Calculated properties

According to DFT (PBE), RbMoF3 (space group I4/mmm) has a highest magnetic moment on any atom of 2.83 μB, a saturation magnetic polarisation Js of 0.48 T, an absolute value of the spin polarization at EF of 76 % and an energy change from FM to the most stable non-FM ordering of 21 meV per magnetic atom.
At the r2SCAN+U level, tetragonal Rb2FePdF6 (space group #139) shows a highest magnetic moment on any atom of 3.37 μB and a saturation magnetic polarisation Js of 0.15 T.
According to r2SCAN meta-GGA, Mn3NbO8 (space group Cmmm) has a highest magnetic moment on any atom of 2.91 μB, a saturation magnetic polarisation Js of 0.00 T, an absolute value of the spin polarization at EF of 0.0 % and an energy change from FM to the most stable non-FM ordering of -24 meV per magnetic atom.
According to DFT (PBE), monoclinic TaMnCo2As2 (space group #11) has a highest magnetic moment on any atom of 3.03 μB, a saturation magnetic polarisation Js of 0.00 T, an absolute value of the spin polarization at EF of 0.0 % and an energy change from FM to the most stable non-FM ordering of -24 meV per magnetic atom.
According to r2SCAN meta-GGA, MnPO4 (space group Cmcm) has a highest magnetic moment on any atom of 3.24 μB, a saturation magnetic polarisation Js of 0.72 T, an absolute value of the spin polarization at EF of 100 % and an energy change from FM to the most stable non-FM ordering of 5 meV per magnetic atom.
At the r2SCAN+U level, monoclinic Li2Ni3RuO8 (space group #12) (remark: the magnetic order is undecided) shows a highest magnetic moment on any atom of 1.45 μB, a saturation magnetic polarisation Js of 0.17 T, an absolute value of the spin polarization at EF of 11 % and an energy change from FM to the most stable non-FM ordering of -15.3 meV per magnetic atom.
According to r2SCAN meta-GGA, cubic Mn6Ni16Si7 (space group #225) has a highest magnetic moment on any atom of 3.91 μB, a saturation magnetic polarisation Js of 0.00 T, an absolute value of the spin polarization at EF of 0.0 % and an energy change from FM to the most stable non-FM ordering of -36 meV per magnetic atom.
At the r2SCAN+U level, orthorhombic KTiF4 (space group #71) shows a highest magnetic moment on any atom of 0.70 μB, a saturation magnetic polarisation Js of 0.00 T and an energy change from FM to the most stable non-FM ordering of -9 meV per magnetic atom.